Relaxed structures from a DFT study of an N vacancy near the interface of Al2O3 on Al0.25Ga0.75N(0001)

They can include metastable forms and reference structures, such as a clean host or a free molecule. Learned potentials proposed many of the starting structures, and made any amorphous part.

A periodic cell (Al71Ga56H4N74O79, net moment 1 μB), relaxed in HSE06:
284
Lattice="11.4785 0 0 -0.4415 11.47 0 -0.3357 -0.4538 23.5157" pbc="T T T"
N 3.46 0.876 0.006
N 2.501 3.996 0.112
N 10.935 4.8 0.122
N 7.818 5.457 0.112
N 0.783 10.089 0.072
N 0.328 1.686 0.207
N 8.688 2.42 0.173
N 4.704 6.287 0.21
N 6.911 8.575 0.21
N 6.528 0.16 0.326
N 1.728 7.084 0.291
N 10.022 7.84 0.342
N 3.94 9.33 0.262
N 9.09 10.935 0.351
Ga 7.229 3.681 0.634
Al 5.145 1.439 0.705
Ga 2.161 2.176 0.721
Ga 4.286 4.464 0.749
Ga 10.456 3.018 0.764
Ga 1.209 5.257 0.809
Ga 9.555 5.992 0.827
Ga 6.533 6.74 0.812
Ga 2.55 10.618 0.764
Ga 10.94 11.342 0.818
Al 8.264 0.744 0.912
Al 3.483 7.573 0.855
Ga 0.343 8.35 0.863
Ga 8.654 9.098 0.916
Al 5.66 9.829 0.874
N 5.158 1.37 2.65
N 2.151 2.168 2.697
N 10.532 2.987 2.711
N 4.312 4.49 2.706
N 3.417 7.559 2.742
N 2.55 10.666 2.724
N 8.234 0.775 2.789
N 1.254 5.308 2.761
N 9.641 6.032 2.775
N 6.572 6.722 2.767
N 0.401 8.313 2.801
N 8.723 9.114 2.831
N 5.679 9.88 2.759
N 10.943 11.378 2.76
Ga 5.704 3.201 3.185
Al 6.507 0.194 3.34
Al 3.439 0.932 3.333
Ga 2.556 3.97 3.343
Ga 0.365 1.702 3.36
Ga 8.73 2.619 3.41
Ga 10.969 4.76 3.391
Ga 7.914 5.395 3.417
Ga 4.772 6.269 3.353
Al 1.695 7.049 3.378
Ga 10.074 7.826 3.393
Ga 6.967 8.547 3.416
Ga 3.876 9.369 3.35
Ga 0.808 10.121 3.403
Ga 9.151 10.929 3.404
N 6.533 0.18 5.24
N 5.688 3.223 5.201
N 3.418 0.903 5.251
N 0.325 1.727 5.319
N 2.562 3.977 5.295
N 4.809 6.316 5.31
N 1.677 7.04 5.278
N 10.049 7.846 5.344
N 3.849 9.39 5.301
N 0.835 10.134 5.348
N 8.805 2.474 5.366
N 10.946 4.711 5.352
N 7.833 5.558 5.364
N 6.998 8.564 5.364
N 9.18 10.845 5.353
Ga 8.294 0.681 5.934
Ga 5.196 1.448 5.87
Ga 2.111 2.195 5.944
Ga 7.431 3.738 5.928
Ga 4.35 4.498 5.863
Ga 9.63 6.035 5.941
Al 6.54 6.812 5.92
Ga 3.442 7.582 5.915
Ga 0.362 8.334 5.941
Al 8.745 9.09 5.936
Ga 5.641 9.873 5.912
Al 2.564 10.637 5.923
Ga -0.081 -0.075 5.967
Al 10.527 2.964 5.967
Ga 1.244 5.256 5.953
N 5.175 1.456 7.832
N 4.289 4.493 7.813
N 6.543 6.814 7.808
N 8.765 9.103 7.833
N 2.58 10.612 7.825
N -0.045 -0.046 7.925
N 8.295 0.707 7.894
N 2.072 2.231 7.923
N 10.517 2.911 7.874
N 7.447 3.704 7.88
N 1.269 5.23 7.929
N 9.637 6.017 7.88
N 3.446 7.624 7.869
N 0.363 8.32 7.89
N 5.597 9.882 7.861
Ga 5.639 3.238 8.441
Ga 4.769 6.296 8.41
Ga 6.972 8.624 8.441
Ga 6.509 0.199 8.496
Ga 3.413 0.928 8.501
Al 0.346 1.692 8.549
Al 8.762 2.453 8.461
Al 2.591 3.973 8.473
Ga 10.926 4.723 8.514
Ga 7.854 5.528 8.468
Ga 1.693 7.057 8.509
Ga 10.072 7.801 8.512
Al 3.869 9.381 8.466
Ga 0.823 10.1 8.537
Ga 9.206 10.89 8.505
N 8.787 2.475 10.345
N 4.778 6.278 10.333
N 5.612 3.273 10.377
N 2.665 3.983 10.388
N 7.822 5.54 10.419
N 6.949 8.703 10.376
N 3.865 9.416 10.364
N 6.469 0.211 10.461
N 3.38 0.895 10.474
N 0.316 1.685 10.499
N 10.888 4.702 10.484
N 1.705 7.031 10.484
N 10.073 7.765 10.459
N 0.862 10.047 10.504
N 9.226 10.888 10.452
Ga 7.414 3.719 10.918
Ga 1.247 5.202 10.894
Ga 5.133 1.516 11.027
Al 10.468 2.935 11.044
Al 4.394 4.563 10.988
Ga 6.514 6.87 10.956
Ga 3.507 7.599 10.968
Ga 8.758 9.111 11.003
Al 5.604 9.912 10.986
Ga 8.291 0.693 11.054
Ga 2.098 2.233 11.064
Ga 0.352 8.258 11.147
Al 2.565 10.605 11.108
Ga -0.047 -0.181 11.185
Ga 9.548 6.014 11.172
H 8.323 0.721 12.594
O 1.163 4.987 12.724
O 6.612 7.348 12.722
O 5.342 9.907 12.727
O 4.744 2.02 12.846
O 7.339 3.366 12.751
O 4.741 4.759 12.756
O 3.889 7.48 12.771
O 9.081 8.96 12.825
O 10.412 2.974 12.871
O 2.601 10.791 12.906
O 1.885 2.426 12.989
O 9.01 6.112 13.007
O -0.231 10.727 12.992
O 0.244 7.873 13.051
Al 5.695 3.38 13.629
Al 8.169 7.647 13.557
Al 8.761 2.845 13.748
Al 0.518 3.558 13.668
Al 5.334 8.292 13.691
Al 4 6.041 13.796
Al 0.839 6.368 13.787
Al 4.173 10.731 13.831
Al 10.586 9.195 13.945
Al 3.332 2.154 13.984
Al 1.145 11.153 14.194
O 8.695 1.276 14.625
O -0.364 5.354 14.598
O 2.417 6.168 14.647
O 5.547 0.398 14.818
O 4.156 3.518 14.85
Al 9.333 5.702 14.794
O 6.975 8.559 14.752
O 5.112 6.78 14.913
O 4.253 9.302 14.863
O 3.103 0.683 14.996
O 9.595 7.597 14.991
O 0.445 0.797 15.071
O 6.696 2.905 15.085
O 9.026 3.953 15.05
O 0.751 9.646 15.126
O 9.486 10.192 15.116
Al 10.172 0.444 15.262
Al 7.049 1.08 15.437
O 0.843 3.35 15.404
O 7.524 5.848 15.539
Al 8.016 9.539 15.837
Al 6.516 7.238 16.007
Al 7.502 4.134 16.182
Al -0.119 4.739 16.329
Al 4.515 0.746 16.357
Al 2.36 6.343 16.417
O 7.275 11.004 16.405
Al 0.547 1.93 16.561
Al 4.349 3.848 16.593
Al 4.032 9.021 16.551
O 2.518 8.094 16.726
O 10.31 1.281 16.782
O 9.748 5.688 16.822
Al 0.988 9.096 16.773
O 0.744 6.139 16.865
Al 9.643 7.468 16.907
O 6.153 1.324 17.037
O 7.987 8.173 16.98
O 3.812 2.254 17.143
O 5.927 4.407 17.233
O 5.311 7.942 17.226
O 3.267 5.106 17.289
O 10.803 8.77 17.303
O 3.952 10.65 17.297
O -0.213 3.41 17.555
O 8.488 3.698 17.667
Al 7.161 0.271 17.93
O 1.502 1.328 18.009
Al 9.604 2.378 17.954
O 1.554 9.792 18.364
O 8.481 1.094 18.65
Al 9.074 5.24 18.554
Al 3.233 2.223 18.816
O 9.715 7.117 18.864
Al 5.058 7.582 18.948
Al 10.266 9.205 18.975
Al 1.508 -0.096 19.1
Al 5.875 4.545 19.05
O 5.894 10.696 19.093
O 2.086 3.597 19.213
Al 2.912 5.219 19.243
O 8.671 10.011 19.238
Al 4.072 10.56 19.212
O -0.65 10.921 19.176
Al 0.258 3.367 19.339
O 4.636 5.919 19.302
O 3.729 8.724 19.268
O 1.667 6.563 19.364
O 3.381 0.506 19.462
O 10.54 2.062 19.487
O 4.768 3.194 19.53
O 10.628 4.846 19.498
Al 1.929 8.364 19.536
Al 9.832 0.388 19.576
O 7.518 5.115 19.572
Al -0.202 6.574 19.701
Al 7.094 9.597 19.744
O 6.479 8.006 19.824
O 0.099 8.43 19.969
O 1.559 -0.361 21.014
O 6.7 2.023 21.219
O 0.521 3.533 21.218
O 3.033 5.032 21.176
O 3.964 10.525 21.192
O 9.265 0.527 21.305
O 3.347 2.186 21.386
Al 5.186 2.848 21.389
O 5.778 4.682 21.419
O 2.032 8.582 21.355
Al 3.152 0.363 21.541
O 8.918 3.767 21.484
Al 7.569 5.03 21.498
O 10.79 6.287 21.463
O 7.214 9.663 21.517
O 7.992 6.819 21.633
O 4.803 7.555 21.609
O 9.996 9.192 21.645
Al 0.453 9.509 21.636
Al 2.213 3.55 21.743
Al 10.573 4.468 21.724
Al 8.311 2.042 21.779
Al 6.603 7.978 21.776
Al 4.453 5.809 21.858
Al 3.653 8.921 21.911
Al 9.603 7.453 22.032
Al 8.722 10.393 22.046
H -0.015 1.209 22.703
H 6.244 -0.328 22.819
H 1.365 6.658 22.788
N 5.149 2.701 23.465

A periodic cell (Al71Ga56H4N74O79, charge -1), relaxed in HSE06:
284
Lattice="11.4785 0 0 -0.4415 11.47 0 -0.3357 -0.4538 23.5157" pbc="T T T"
N 2.477 3.993 0.1
N 10.926 4.801 0.136
N 7.804 5.431 0.117
N 0.773 10.085 0.074
N 0.315 1.684 0.208
N 8.668 2.431 0.189
N 4.702 6.285 0.207
N 6.905 8.567 0.221
N 6.528 0.158 0.324
N 1.726 7.084 0.297
N 10.015 7.839 0.349
N 3.937 9.329 0.267
N 9.079 10.94 0.366
Al 5.132 1.434 0.677
Ga 2.15 2.174 0.718
Ga 4.27 4.454 0.726
Ga 10.437 3.016 0.78
Ga 7.137 3.655 0.76
Ga 1.201 5.256 0.819
Ga 9.534 5.985 0.844
Ga 6.54 6.718 0.83
Ga 2.543 10.615 0.767
Ga 10.932 11.343 0.827
Al 8.257 0.767 0.937
Al 3.486 7.568 0.861
Ga 0.337 8.347 0.87
Ga 8.649 9.099 0.929
Al 5.661 9.829 0.882
N 5.141 1.338 2.624
N 2.159 2.163 2.692
N 10.576 2.991 2.718
N 4.285 4.493 2.684
N 3.433 7.559 2.746
N 2.55 10.66 2.726
N 8.239 0.818 2.812
N 1.265 5.315 2.767
N 9.675 6.059 2.784
N 6.606 6.685 2.785
N 0.413 8.319 2.808
N 8.729 9.126 2.843
N 5.693 9.874 2.766
N 10.945 11.378 2.768
Ga 5.752 3.211 3.018
Al 6.513 0.207 3.333
Al 3.447 0.929 3.324
Ga 2.562 3.968 3.337
Ga 4.793 6.251 3.344
Ga 3.887 9.37 3.349
Ga 0.377 1.703 3.361
Ga 8.75 2.733 3.446
Ga 10.985 4.768 3.392
Al 1.708 7.052 3.379
Ga 10.084 7.838 3.398
Ga 6.978 8.523 3.417
Ga 0.812 10.124 3.406
Ga 9.142 10.955 3.408
Ga 7.989 5.306 3.453
N 5.719 3.23 5.143
N 6.544 0.182 5.239
N 3.43 0.905 5.248
N 0.342 1.727 5.326
N 2.577 3.976 5.294
N 4.822 6.317 5.308
N 1.69 7.043 5.281
N 3.859 9.391 5.303
N 8.833 2.467 5.413
N 10.962 4.714 5.362
N 7.853 5.576 5.406
N 10.064 7.853 5.353
N 7.007 8.568 5.371
N 0.847 10.139 5.354
N 9.191 10.846 5.361
Ga 5.216 1.47 5.838
Ga 4.38 4.487 5.832
Ga 8.306 0.686 5.933
Ga 2.127 2.196 5.939
Ga 7.446 3.742 5.914
Ga 1.261 5.256 5.949
Ga 9.646 6.041 5.95
Al 6.554 6.815 5.921
Ga 3.458 7.58 5.908
Ga 0.375 8.338 5.941
Al 8.755 9.093 5.935
Ga 5.652 9.879 5.905
Al 2.577 10.642 5.92
Ga -0.072 -0.071 5.966
Al 10.545 2.965 5.978
N 5.186 1.463 7.818
N 4.302 4.492 7.8
N 6.548 6.82 7.816
N 8.774 9.105 7.838
N 2.591 10.615 7.825
N -0.035 -0.044 7.93
N 8.303 0.704 7.902
N 2.084 2.232 7.924
N 10.536 2.915 7.889
N 7.454 3.706 7.883
N 1.283 5.232 7.933
N 9.654 6.021 7.893
N 3.455 7.626 7.869
N 0.374 8.324 7.895
N 5.604 9.885 7.861
Ga 5.65 3.241 8.433
Ga 4.777 6.293 8.402
Ga 6.979 8.629 8.437
Ga 6.515 0.204 8.487
Ga 3.429 0.932 8.491
Al 0.359 1.694 8.55
Al 8.77 2.455 8.451
Al 2.605 3.974 8.465
Ga 10.94 4.726 8.517
Ga 7.863 5.53 8.458
Ga 1.704 7.059 8.505
Ga 10.082 7.804 8.513
Al 3.879 9.383 8.461
Ga 0.834 10.104 8.535
Ga 9.214 10.892 8.503
N 8.793 2.478 10.343
N 4.784 6.277 10.331
N 5.617 3.274 10.376
N 2.673 3.985 10.386
N 7.828 5.542 10.417
N 6.956 8.707 10.376
N 3.872 9.418 10.363
N 6.473 0.214 10.459
N 3.388 0.896 10.471
N 0.324 1.685 10.503
N 10.896 4.704 10.489
N 1.711 7.032 10.485
N 10.08 7.768 10.463
N 0.871 10.049 10.505
N 9.234 10.889 10.454
Ga 7.419 3.721 10.912
Ga 1.255 5.202 10.892
Ga 6.521 6.871 10.949
Ga 8.296 0.697 11.046
Ga 5.139 1.519 11.024
Al 10.473 2.936 11.041
Al 4.4 4.564 10.986
Ga 3.514 7.6 10.962
Ga 8.764 9.114 11.001
Al 5.61 9.915 10.982
Ga 2.106 2.234 11.061
Ga 0.359 8.26 11.147
Al 2.573 10.608 11.105
Ga -0.04 -0.18 11.182
Ga 9.554 6.015 11.17
H 8.326 0.725 12.588
O 1.164 4.985 12.724
O 6.614 7.348 12.719
O 5.347 9.909 12.725
O 4.743 2.021 12.847
O 7.336 3.365 12.75
O 4.737 4.757 12.759
O 3.893 7.482 12.767
O 9.082 8.96 12.826
O 10.41 2.971 12.871
O 2.605 10.793 12.907
O 1.887 2.426 12.989
O 9.009 6.111 13.008
O -0.228 10.724 12.991
O 0.245 7.871 13.053
Al 5.692 3.379 13.632
Al 8.17 7.647 13.554
Al 8.756 2.843 13.746
Al 0.517 3.555 13.666
Al 5.338 8.291 13.687
Al 4 6.044 13.793
Al 0.836 6.364 13.787
Al 4.177 10.728 13.829
Al 10.587 9.195 13.945
Al 3.331 2.153 13.987
Al 1.143 11.155 14.196
O 8.685 1.272 14.621
O -0.371 5.348 14.593
O 2.417 6.168 14.641
O 6.974 8.558 14.749
O 5.536 0.401 14.821
Al 9.327 5.699 14.796
O 4.156 3.509 14.861
O 5.112 6.781 14.909
O 4.256 9.3 14.86
O 3.091 0.686 15.003
O 9.018 3.95 15.048
O 9.59 7.596 14.99
O 0.436 0.799 15.064
O 6.692 2.903 15.088
O 0.745 9.646 15.126
O 9.481 10.193 15.113
Al 10.165 0.445 15.257
Al 7.04 1.079 15.44
O 0.842 3.349 15.401
O 7.516 5.844 15.541
Al 8.012 9.537 15.836
Al 6.512 7.238 16.008
Al 7.491 4.131 16.189
Al -0.124 4.739 16.328
Al 4.502 0.749 16.368
Al 2.358 6.343 16.411
O 7.265 11 16.402
Al 4.029 9.019 16.548
Al 0.541 1.929 16.561
Al 4.343 3.84 16.61
O 2.514 8.094 16.713
O 10.3 1.286 16.772
O 9.741 5.687 16.818
O 0.738 6.148 16.845
Al 0.98 9.089 16.772
Al 9.637 7.466 16.91
O 6.146 1.32 17.039
O 7.981 8.17 16.975
O 3.803 2.251 17.167
O 5.922 4.4 17.249
O 5.307 7.94 17.224
O 3.26 5.108 17.283
O 10.793 8.772 17.299
O 3.947 10.644 17.291
O -0.22 3.408 17.548
O 8.484 3.695 17.664
Al 7.155 0.264 17.932
O 1.482 1.317 18.002
Al 9.599 2.374 17.953
O 1.54 9.782 18.359
O 8.479 1.087 18.641
Al 9.062 5.238 18.558
Al 3.235 2.226 18.857
O 9.707 7.128 18.858
Al 5.051 7.581 18.949
Al 10.251 9.201 18.977
Al 1.494 -0.103 19.091
Al 5.874 4.55 19.08
O 5.884 10.691 19.093
O 2.069 3.606 19.197
Al 2.901 5.222 19.245
O 8.655 10.008 19.237
Al 4.062 10.552 19.213
O -0.667 10.919 19.17
Al 0.245 3.377 19.337
O 4.622 5.921 19.296
O 3.717 8.719 19.259
O 3.368 0.485 19.441
O 1.653 6.565 19.358
O 10.534 2.063 19.483
O 4.758 3.195 19.539
O 10.623 4.857 19.472
Al 1.918 8.363 19.541
Al 9.821 0.391 19.587
O 7.521 5.118 19.575
Al -0.217 6.575 19.705
O 6.471 8.005 19.826
Al 7.084 9.596 19.757
O 0.087 8.43 19.974
O 1.541 -0.376 21.003
O 6.701 2.025 21.183
O 0.502 3.549 21.209
O 3.024 5.03 21.172
O 3.947 10.52 21.186
O 9.251 0.528 21.312
O 3.276 2.168 21.317
Al 5.183 2.84 21.396
O 5.773 4.693 21.393
O 2.023 8.576 21.358
Al 3.125 0.355 21.536
O 8.916 3.767 21.488
Al 7.562 5.02 21.542
O 10.772 6.284 21.462
O 7.204 9.66 21.526
O 7.982 6.818 21.64
O 4.793 7.556 21.607
O 9.98 9.193 21.65
Al 0.439 9.503 21.642
Al 2.193 3.548 21.737
Al 8.287 2.052 21.811
Al 10.56 4.467 21.753
Al 6.594 7.973 21.792
Al 4.447 5.805 21.86
Al 3.644 8.919 21.92
Al 9.59 7.452 22.044
Al 8.708 10.399 22.062
H -0.032 1.204 22.705
H 6.269 -0.339 22.82
H 1.366 6.658 22.794
N 5.092 2.687 23.374
N 3.104 0.412 23.506

A periodic cell (Al71Ga56H4N74O79, charge -2, net moment 1 μB), relaxed in HSE06:
284
Lattice="11.4785 0 0 -0.4415 11.47 0 -0.3357 -0.4538 23.5157" pbc="T T T"
N 7.829 5.489 0.036
N 2.496 3.992 0.115
N 0.782 10.088 0.074
N 0.318 1.689 0.225
N 8.673 2.431 0.181
N 10.937 4.796 0.15
N 4.71 6.281 0.208
N 6.912 8.583 0.21
N 6.531 0.158 0.31
N 1.731 7.078 0.304
N 10.029 7.851 0.339
N 3.94 9.326 0.271
N 9.091 10.939 0.354
Al 5.146 1.444 0.678
Ga 2.153 2.174 0.731
Ga 10.421 3.013 0.806
Ga 7.163 3.718 0.787
Ga 4.309 4.439 0.75
Ga 1.212 5.247 0.837
Ga 9.54 5.994 0.839
Ga 6.553 6.727 0.821
Ga 2.551 10.619 0.773
Ga 10.937 11.345 0.833
Al 8.26 0.763 0.933
Al 3.494 7.56 0.868
Ga 0.346 8.348 0.875
Ga 8.657 9.103 0.927
Al 5.665 9.837 0.885
N 5.12 1.302 2.609
N 2.145 2.158 2.704
N 10.508 2.975 2.743
N 4.342 4.454 2.708
N 2.546 10.65 2.73
N 8.249 0.733 2.797
N 1.27 5.293 2.781
N 9.698 6.07 2.775
N 6.592 6.73 2.772
N 3.43 7.544 2.752
N 0.422 8.316 2.811
N 8.736 9.108 2.841
N 5.684 9.874 2.768
N 10.949 11.371 2.773
Ga 5.876 3.14 3.061
Al 6.509 0.206 3.329
Al 3.442 0.922 3.324
Ga 2.594 3.957 3.343
Ga 4.806 6.233 3.342
Ga 3.886 9.36 3.347
Ga 0.346 1.709 3.363
Ga 10.964 4.747 3.391
Ga 7.97 5.306 3.38
Al 1.707 7.038 3.382
Ga 10.091 7.831 3.399
Ga 6.974 8.535 3.415
Ga 0.813 10.12 3.409
Ga 9.145 10.931 3.405
Ga 8.602 2.696 3.463
N 6.534 0.179 5.246
N 5.684 3.23 5.226
N 3.423 0.898 5.254
N 0.336 1.723 5.333
N 2.568 3.974 5.306
N 4.816 6.314 5.315
N 1.684 7.038 5.287
N 3.853 9.387 5.307
N 10.953 4.709 5.368
N 7.844 5.575 5.388
N 10.061 7.85 5.358
N 7.004 8.568 5.375
N 0.841 10.134 5.361
N 9.188 10.838 5.367
N 8.827 2.456 5.451
Ga 8.299 0.679 5.935
Ga 5.207 1.467 5.854
Ga 2.122 2.192 5.937
Ga 7.434 3.741 5.905
Ga 4.366 4.488 5.855
Ga 1.249 5.25 5.945
Ga 9.628 6.033 5.936
Al 6.553 6.809 5.913
Ga 3.455 7.576 5.906
Ga 0.369 8.332 5.941
Al 8.751 9.088 5.936
Ga 5.647 9.877 5.904
Al 2.572 10.638 5.92
Ga -0.079 -0.075 5.965
Al 10.534 2.959 5.977
N 5.177 1.453 7.84
N 4.287 4.499 7.827
N 6.541 6.819 7.817
N 8.77 9.1 7.842
N 2.584 10.611 7.83
N -0.041 -0.047 7.935
N 8.296 0.696 7.913
N 2.079 2.229 7.931
N 10.534 2.913 7.897
N 7.449 3.708 7.893
N 1.274 5.231 7.938
N 9.646 6.018 7.89
N 3.449 7.626 7.874
N 0.369 8.321 7.899
N 5.598 9.881 7.866
Al 8.764 2.454 8.441
Ga 5.643 3.241 8.427
Ga 4.771 6.296 8.406
Ga 6.972 8.625 8.434
Ga 6.509 0.199 8.493
Ga 3.421 0.928 8.496
Al 0.354 1.692 8.549
Al 2.595 3.973 8.47
Ga 10.932 4.725 8.512
Ga 7.856 5.528 8.454
Ga 1.699 7.055 8.503
Ga 10.076 7.798 8.508
Al 3.873 9.381 8.462
Ga 0.828 10.101 8.533
Ga 9.209 10.889 8.502
N 8.788 2.476 10.341
N 4.78 6.279 10.338
N 5.61 3.273 10.379
N 2.665 3.982 10.394
N 7.823 5.542 10.419
N 6.951 8.706 10.378
N 3.867 9.418 10.368
N 6.469 0.211 10.468
N 3.382 0.893 10.479
N 0.319 1.682 10.507
N 10.889 4.704 10.492
N 1.707 7.03 10.488
N 10.076 7.766 10.463
N 0.867 10.046 10.508
N 9.231 10.886 10.457
Ga 7.414 3.719 10.905
Ga 1.248 5.201 10.89
Ga 6.517 6.871 10.949
Ga 8.293 0.696 11.044
Ga 5.135 1.518 11.023
Al 10.467 2.934 11.037
Al 4.394 4.563 10.984
Ga 3.509 7.6 10.963
Ga 8.759 9.111 10.998
Al 5.606 9.914 10.984
Ga 2.101 2.232 11.061
Ga 0.354 8.258 11.144
Al 2.568 10.606 11.108
Ga -0.044 -0.182 11.18
Ga 9.548 6.013 11.169
H 8.331 0.729 12.586
O 7.331 3.366 12.748
O 1.161 4.983 12.723
O 6.61 7.348 12.721
O 5.344 9.91 12.728
O 4.73 4.755 12.762
O 3.889 7.485 12.77
O 9.078 8.961 12.825
O 4.739 2.019 12.851
O 10.407 2.97 12.87
O 2.601 10.792 12.911
O 1.885 2.424 12.991
O 9.006 6.112 13.01
O -0.232 10.721 12.99
O 0.242 7.87 13.054
Al 5.689 3.378 13.632
Al 8.168 7.647 13.554
Al 8.752 2.846 13.743
Al 0.515 3.552 13.662
Al 5.335 8.293 13.688
Al 3.999 6.046 13.792
Al 0.833 6.363 13.786
Al 4.174 10.731 13.833
Al 10.583 9.194 13.944
Al 3.329 2.154 13.991
Al 1.14 11.155 14.194
O 8.681 1.274 14.618
O -0.374 5.349 14.591
O 2.415 6.168 14.637
O 6.972 8.561 14.748
O 5.533 0.403 14.824
Al 9.325 5.701 14.799
O 4.157 3.504 14.869
O 5.111 6.782 14.908
O 4.255 9.302 14.862
O 3.089 0.688 15.007
O 9.014 3.952 15.045
O 9.59 7.601 14.988
O 0.433 0.802 15.054
O 6.691 2.906 15.088
O 0.744 9.648 15.125
O 9.477 10.196 15.11
Al 10.163 0.449 15.251
Al 7.038 1.081 15.44
O 0.845 3.35 15.395
O 7.513 5.845 15.541
Al 8.011 9.54 15.836
Al 6.511 7.24 16.009
Al 7.489 4.133 16.193
Al -0.121 4.74 16.324
Al 4.5 0.754 16.377
Al 2.36 6.345 16.408
O 7.264 11.003 16.401
Al 0.543 1.928 16.557
Al 4.347 3.839 16.62
Al 4.029 9.022 16.551
O 2.514 8.097 16.706
O 10.299 1.29 16.763
O 9.742 5.692 16.807
O 0.738 6.152 16.837
Al 0.98 9.092 16.771
Al 9.639 7.471 16.911
O 6.149 1.325 17.039
O 7.98 8.17 16.971
O 3.806 2.252 17.183
O 5.307 7.943 17.22
O 5.926 4.399 17.258
O 3.264 5.113 17.275
O 10.792 8.781 17.294
O 3.951 10.646 17.29
O -0.216 3.408 17.538
O 8.492 3.698 17.659
Al 7.161 0.272 17.933
Al 9.608 2.38 17.949
O 1.475 1.306 17.987
O 1.541 9.782 18.354
O 8.489 1.093 18.634
Al 9.071 5.244 18.551
O 9.713 7.134 18.847
Al 3.257 2.235 18.889
Al 5.05 7.586 18.947
Al 10.254 9.204 18.978
Al 1.499 -0.1 19.085
Al 5.882 4.56 19.1
O 5.887 10.701 19.091
O 2.074 3.612 19.178
Al 2.905 5.224 19.247
O 3.716 8.724 19.247
O 8.657 10.012 19.217
Al 4.066 10.554 19.217
O -0.663 10.921 19.168
Al 0.253 3.388 19.334
O 4.623 5.926 19.283
O 3.372 0.482 19.429
O 10.639 4.868 19.442
O 1.661 6.567 19.352
O 10.546 2.068 19.476
O 4.768 3.198 19.543
Al 1.921 8.366 19.54
Al 9.83 0.399 19.584
O 7.536 5.136 19.562
Al -0.211 6.576 19.701
O 6.466 8.021 19.816
Al 7.089 9.606 19.751
O 0.093 8.426 19.965
O 1.547 -0.377 20.996
O 6.722 2.031 21.153
O 0.515 3.567 21.206
O 3.036 5.028 21.169
O 3.946 10.518 21.182
O 9.262 0.535 21.303
O 3.256 2.166 21.286
Al 5.21 2.846 21.402
O 5.788 4.706 21.358
O 2.028 8.578 21.355
Al 3.123 0.357 21.544
O 8.934 3.776 21.473
Al 7.584 5.052 21.537
O 10.776 6.28 21.455
O 7.212 9.676 21.515
O 8.002 6.861 21.596
O 4.798 7.557 21.602
O 9.994 9.205 21.632
Al 0.446 9.509 21.647
Al 8.297 2.065 21.815
Al 2.203 3.551 21.756
Al 10.571 4.466 21.78
Al 6.602 7.989 21.791
Al 4.458 5.803 21.867
Al 3.648 8.918 21.927
Al 9.604 7.465 22.037
Al 8.719 10.408 22.057
H -0.039 1.217 22.722
H 6.272 -0.337 22.807
H 1.369 6.645 22.801
N 5.106 2.69 23.35
N 3.107 0.417 23.502
